1. HfZr5P2As2 [Cm]: r²SCAN+D3(BJ)+SOC (remark: doubtful: it includes the strain energy of another functional's geometry) ΔE_mix vs. Cmcm Hf3PAs and Cmcm Zr3PAs 4.716 meV/atom